We ran r2SCAN+rVV10 on the (1 0 0) facet of Ba2Bi3 [No. 71] and found that its surface energy σ is 0.58 J m⁻².